[r²SCAN] La3CoAlS7 (space group P63): ⟨q_Bader⟩(La) = 1.96 e, ⟨q_Bader⟩(Co) = 0.95 e, ⟨q_Bader⟩(Al) = 2.35 e, ⟨q_Bader⟩(S) = -1.31 e